Calculated properties

Si4SeS3 (space group P1) was studied in rev-vdW-DF2 (remark: doubtful: the cell may not be fully relaxed), where its ΔH_mix relative to SiSe (Cmc21) and SiS (Cmc21) equals 3.601 meV per atom.